1. InAl2P2As (space group Imm2): HSE06 density 3.694 g/cm³, mean distance to the nearest neighbour 2.427 Å, lattice constant a 4.005 Å, lattice constant b 4.021 Å, lattice constant c 17.06 Å, mean distance from the As site to its 4 nearest neighbours 2.520 Å
2. triclinic C10H8Br2F2Sb2Pt (space group P-1, #2): r2SCAN+D3(BJ) density 3.766 g/cm³, mean distance to the nearest neighbour 1.358 Å, lattice constant a 3.945 Å, lattice constant b 8.773 Å, lattice constant c 9.813 Å, mean distance from the F site to its first shell of neighbours 1.991 Å
3. Pb2SnHgS4 (space group P2/m): r²SCAN density 7.263 g/cm³, mean distance to the nearest neighbour 2.868 Å, lattice constant a 7.133 Å, lattice constant b 4.110 Å, lattice constant c 7.159 Å, β of the conventional cell 110.1 °
4. Li2LaRh (space group Cmcm): PBEsol density 5.147 g/cm³, mean distance to the nearest neighbour 2.675 Å, lattice constant a 3.951 Å, lattice constant b 9.449 Å, lattice constant c 8.839 Å, mean distance from the Li site to its 12 nearest neighbours 3.109 Å
5. orthorhombic Y3Sc2GaN6 (space group Pmm2, #25): HSE06 density 5.568 g/cm³, mean distance to the nearest neighbour 2.278 Å, lattice constant a 3.279 Å, lattice constant b 4.722 Å, lattice constant c 9.831 Å, mean distance from the Ga site to its 6 nearest neighbours 2.277 Å
6. trigonal TiW2Se4Te2 (space group P3m1, #156): r2SCAN+rVV10 density 7.847 g/cm³, mean distance to the nearest neighbour 2.610 Å, lattice constant a 3.399 Å, lattice constant c 20.87 Å, mean distance from the Ti site to its 6 nearest neighbours 2.728 Å
7. Cu4Ag2Al9 (space group P-1): r²SCAN density 5.383 g/cm³, mean distance to the nearest neighbour 2.599 Å, lattice constant a 4.722 Å, lattice constant b 6.998 Å, lattice constant c 7.057 Å
8. rhombohedral SbTiO3 (space group R3m, #160): HSE06 density 5.250 g/cm³, mean distance to the nearest neighbour 1.982 Å, lattice constant a 5.755 Å, lattice constant c 7.199 Å, mean distance from the Ti site to its 6 nearest neighbours 2.082 Å
9. tetragonal CdCoO2 (space group P4/nmm, #129): r²SCAN (remark: not the ground state) density 7.427 g/cm³, mean distance to the nearest neighbour 2.078 Å, lattice constant a 3.197 Å, lattice constant c 8.897 Å, mean distance from the Co site to its 6 nearest neighbours 2.192 Å
10. orthorhombic MgCoPI (space group Pmm2, #25): r²SCAN density 3.884 g/cm³, mean distance to the nearest neighbour 2.431 Å, lattice constant a 3.844 Å, lattice constant b 4.292 Å, lattice constant c 6.249 Å, mean distance from the Co site to its 2 nearest neighbours 2.253 Å
11. WCo3 (space group P-6m2): PBEsol density 12.52 g/cm³, mean distance to the nearest neighbour 2.482 Å, lattice constant a 2.611 Å, lattice constant c 8.102 Å, mean distance from the W site to its 12 nearest neighbours 2.612 Å
12. rhombohedral Ti3WC2N2 (space group R-3m, #166): r²SCAN density 7.958 g/cm³, mean distance to the nearest neighbour 2.136 Å, lattice constant a 3.033 Å, lattice constant c 29.81 Å, mean distance from the W site to its 6 nearest neighbours 2.169 Å